Crystal; Symmetry; System; Method; Remark; Formation enthalpy [eV/atom]
Cs5KSbAs; P-6m2; 1 + 1 superlattice; DFT (r2SCAN); -; -0.46
L10 VIr; P4/mmm; -; vdW-DF-C09; doubtful: it includes the strain energy of another functional's geometry; -0.52